Within rev-vdW-DF2, the (0001) surface of Pt2Ga2Al (space group P-3m1) (10.3 Å film) (remark: doubtful) is found to have a work function φ of 4.60 eV. Within SCAN, Ag₁₂SnGeS₂O₁₆ (space group I-4m2) (remark: doubtful: it includes the strain energy of another functional's geometry) is found to have a ΔE_f of -0.85 eV/atom. Within HSE06 hybrid DFT, HgZnTe₂ (space group I-42d) is found to have a ΔE_f of -0.44 eV/atom. Within DFT (PBEsol), the (001) surface of BaCu2S2 (space group Pnma) (10.2 Å film) is found to have a surface formation energy of 0.68 J/m². Within EAM (force field), Ag₅Cu₃ (space group I4mm) is found to have a C44 of 57.21 GPa, a Poisson's ratio (Hill) of 0.357, a longitudinal wave velocity of the polycrystalline aggregate of 4.274 km s⁻¹, a transverse wave speed c_T in a polycrystalline solid of 2.014 km s⁻¹ and a Debye characteristic temperature from elastic data of 272.9 K. WReSe₄ (space group Pmmn) was studied in mTASK, where its density of states within about 0.4 eV of the Fermi energy equals 0.359 states/eV per atom. RbScF₂Cl₂ (space group P4/mmm) was studied in DFT (PBEsol), where its calculated maximum gap around the Fermi energy equals 4.352 eV and its calculated energy gap between occupied and unoccupied states equals 4.352 eV. WO3 (space group P4/nmm) was studied in DFT (PBEsol), where its ΔE_f equals -2.18 eV/atom. As measured, WO3 (monoclinic, P21/c) has a formation enthalpy of -842.7 kJ/mol (298 K). The (10-10) face of CeSn (space group P6₃/mmc) (7.5 Å slab) was studied in r2SCAN meta-GGA, where its ionization energy equals 4.23 eV. Within DFT (PBEsol), the neutral indium vacancy in Pd₉AuIn₂ (space group P4/mmm) (24-atom host supercell) is found to have a density of states within about 0.4 eV of the Fermi energy of 0.943 states/eV per atom. Within HSE03, the (11-20) surface of NaLiCuF6 (space group P312) (7.5 Å film) is found to have a calculated band-gap energy of 0.49 eV. Within PET-MAD-S 1.6 (machine-learned potential), Ba₅Ga₂Al₃Sn (space group P-6m2) is found to have a K_0 of 34 GPa.